Task: estimate the PBEsol result for orthorhombic Au-Co compound Au₅Co (Cmmm) (spin-unpolarized).
Answer: lattice constant b 12.09 Å, lattice constant c 3.879 Å, density 18.16 g/cm³ and mean distance to the nearest neighbour 2.751 Å

Q: What does r2SCAN+rVV10 give for monoclinic PtS₂O₈ (C2/m) (remark: doubtful: two programs disagree under rev-vdW-DF2)?
A: The lattice constant b is 6.494 Å.

Q: What does rVV10 give for C6F8O4 (P-1) (at 1.5 GPa) (remark: doubtful)?
A: The lattice constant b is 4.963 Å.

Q: What does r2SCAN+rVV10 give for monoclinic palladium tantalum fluoride (PdTaF₆) (C2/m)?
A: The lattice constant b is 5.976 Å, the lattice constant c is 5.309 Å, the density is 5.837 g/cm³, the mean distance to the nearest neighbour is 1.951 Å and the β of the conventional cell is 109.7 °.